Computed values

r2SCAN gives Ca3(BO3)As (space group P6_3/mmc, No. 194) (at a temperature of 300 K) a median free path (heat carriers) of 16 nm, a median speed (heat carriers) of 3.1 km/s and a median lifetime (heat carriers) of 5.6 ps.

r2SCAN predicts that AlSnO(BO3) (space group Pnma, No. 62) (at a temperature of 600 K) has a median free path (heat carriers) of 23 nm, a median speed (heat carriers) of 3.3 km/s and a median lifetime (heat carriers) of 7.2 ps.

r2SCAN predicts that strontium orthogermanate (Sr2GeO4) (space group Fddd, No. 70) (at a temperature of 600 K) has a median free path (heat carriers) of 16 nm, a median speed (heat carriers) of 2.7 km/s and a median lifetime (heat carriers) of 4.8 ps.

r2SCAN predicts that NdZnSbO (space group P4/nmm, No. 129) (at a temperature of 600 K) has a median free path (heat carriers) of 4.8 nm, a median speed (heat carriers) of 2.0 km/s and a median lifetime (heat carriers) of 2.9 ps.